Simulation summary

| formula | space group | functional | remark | result |
|---|---|---|---|---|
| BaTiB2O6 | #31 | r²SCAN | without LO-TO splitting | highest optical phonon frequency at Γ 1490 cm^-1 |
| wurtz-stannite Cu2CdSiSe4 | - | r²SCAN | - | volume 22.4 Å³ per atom |
| Sr2RhH2 | #139 | PBEsol | - | volume 21.1 Å³ per atom |
| Ba3Rh4Pb4 | #217 | PBEsol | - | ρ(300 K) 112.6 uOhm cm |
| In3SbTe2 | Immm | PBEsol with the coupling to phonons | - | linear specific heat coefficient 5.82 mJ/(mol K²) |
| TiTaH4 | #123 | r²SCAN | - | volume 7.4 Å³ per atom |
| AlGeTe | #166 | r2SCAN+D4, averaged at 300 K | - | mean hole effective mass m_h* 0.37 m_e |
| Ra3PdNH3 | P63/m | r²SCAN | - | magnetization M 0.00 μB/atom |